Calculated properties

A gain peak (mostly the Si-H stretch of SiH bonded to three Si) in the infrared difference spectrum (after less before, reacting groups only, field normal to the surface, 20 cm-1 line width) of the step AsH3(g) → AsH2* + H* (at the two atoms of one dimer (bare Si and bare Si)) on clean Si(001)-2×1 (2.4 nm² cell) was studied in r2SCAN+rVV10 (remark: not checked against measurements; this method's intensities are noisy on Si and Ge, and weak ones by twofold or more; the product may have lower forms), where its height-matched single-line IR intensity gained per simulation cell equals 12 km/mol.